ordered In0.5Ga2.5N2 (space group P3m1) | r²SCAN | plasma frequency along a: 5.20 eV | plasma frequency along b: 5.20 eV | plasma frequency along c: 0.37 eV
As2 Sb1 Sn3 (space group P-3m1) | r2SCAN+rVV10 | plasma frequency along a: 7.77 eV | plasma frequency along b: 7.77 eV | plasma frequency along c: 8.01 eV | highest plasma frequency of any direction: 8.01 eV
C2 Re1 Y1 (space group P6_3/mmc) | r²SCAN | plasma frequency along a: 3.22 eV | plasma frequency along b: 3.22 eV | plasma frequency along c: 0.30 eV
Ag2HgZn2 (space group R-3m) | r2SCAN+rVV10 | plasma frequency along a: 6.90 eV | plasma frequency along b: 6.90 eV | plasma frequency along c: 7.61 eV | highest plasma frequency of any direction: 7.61 eV
2H-tantalum(IV) telluride | r2SCAN+rVV10 | plasma frequency along a: 0.32 eV | plasma frequency along b: 0.32 eV | plasma frequency along c: 0.32 eV | highest plasma frequency of any direction: 0.32 eV
Hf2 K3 O12 Sr1 W2 (space group P-4m2) | r2SCAN+rVV10 | plasma frequency along a: 2.72 eV | plasma frequency along b: 2.72 eV | plasma frequency along c: 2.71 eV | highest plasma frequency of any direction: 2.72 eV
In4 Se1 (space group I4/m) | r2SCAN+rVV10 | plasma frequency along a: 5.74 eV | plasma frequency along b: 5.74 eV | plasma frequency along c: 7.04 eV | highest plasma frequency of any direction: 7.04 eV
NaZn2Bi2 (space group P-3m1) | r2SCAN+rVV10 | plasma frequency along a: 4.67 eV | plasma frequency along b: 4.67 eV | plasma frequency along c: 0.96 eV | highest plasma frequency of any direction: 4.67 eV
Nb1 V2 (space group Fd-3m) | r2SCAN+rVV10 | plasma frequency along a: 3.27 eV | plasma frequency along b: 3.27 eV | plasma frequency along c: 3.27 eV | highest plasma frequency of any direction: 3.27 eV
Na1 Sc1 Se1 (space group P4/nmm) | r2SCAN+rVV10 | plasma frequency along a: 2.12 eV | plasma frequency along b: 2.12 eV | plasma frequency along c: 1.26 eV | highest plasma frequency of any direction: 2.12 eV
SnBi3Sb6 (space group P1) | r2SCAN+rVV10 | plasma frequency along a: 3.19 eV | plasma frequency along b: 4.18 eV | plasma frequency along c: 3.69 eV | highest plasma frequency of any direction: 4.32 eV
Lu2 P1 Se1 (space group P4/mmm) | r2SCAN+rVV10 | plasma frequency along a: 5.30 eV | plasma frequency along b: 5.30 eV | plasma frequency along c: 5.46 eV | highest plasma frequency of any direction: 5.46 eV
K1 Ru1 Ta2 Te3 (space group Pm) | r²SCAN | plasma frequency along a: 0.27 eV | plasma frequency along b: 1.19 eV | plasma frequency along c: 0.22 eV | ratio of the highest to the middle plasma frequency in r2SCAN: 4.0
S6 Sc1 Ta2 (space group P-31m) | r2SCAN+rVV10 | plasma frequency along a: 1.56 eV | plasma frequency along b: 1.56 eV | plasma frequency along c: 1.22 eV | highest plasma frequency of any direction: 1.56 eV
B3 Hf2 (space group Cmcm) | r2SCAN+rVV10 | plasma frequency along a: 3.81 eV | plasma frequency along b: 3.88 eV | plasma frequency along c: 5.13 eV | highest plasma frequency of any direction: 5.13 eV
Au2 Ba1 Bi2 (space group I4/mmm) | r2SCAN+rVV10 | plasma frequency along a: 6.68 eV | plasma frequency along b: 6.68 eV | plasma frequency along c: 2.00 eV | highest plasma frequency of any direction: 6.68 eV
Hf1 N4 Ta3 (space group P-6m2) | r²SCAN | plasma frequency along a: 3.98 eV | plasma frequency along b: 3.98 eV | plasma frequency along c: 2.72 eV
Hf1 K2 O6 Re1 (space group R-3m) | r2SCAN+rVV10 | plasma frequency along a: 1.52 eV | plasma frequency along b: 1.52 eV | plasma frequency along c: 0.56 eV | highest plasma frequency of any direction: 1.52 eV
Hf3 Mg1 S6 (space group C2/m) | r2SCAN+rVV10 | plasma frequency along a: 4.51 eV | plasma frequency along b: 4.57 eV | plasma frequency along c: 2.27 eV | highest plasma frequency of any direction: 4.57 eV
InGa (space group P4/mmm) | r2SCAN+rVV10 | plasma frequency along a: 11.17 eV | plasma frequency along b: 11.17 eV | plasma frequency along c: 10.88 eV | highest plasma frequency of any direction: 11.17 eV
AlGe2 (space group Pmma) | r²SCAN | plasma frequency along a: 5.15 eV | plasma frequency along b: 4.65 eV | plasma frequency along c: 0.28 eV
pyrite-type gold diantimonide | r2SCAN+rVV10 | plasma frequency along a: 4.96 eV | plasma frequency along b: 4.96 eV | plasma frequency along c: 4.96 eV | highest plasma frequency of any direction: 4.96 eV
yttrium tritelluride (space group P2_1/m) | r2SCAN+rVV10 | plasma frequency along a: 1.66 eV | plasma frequency along b: 4.13 eV | plasma frequency along c: 1.09 eV | highest plasma frequency of any direction: 4.13 eV
Li1 S4 Sb2 (space group Fd-3m) | r2SCAN+rVV10 | plasma frequency along a: 2.34 eV | plasma frequency along b: 2.34 eV | plasma frequency along c: 2.34 eV | highest plasma frequency of any direction: 2.34 eV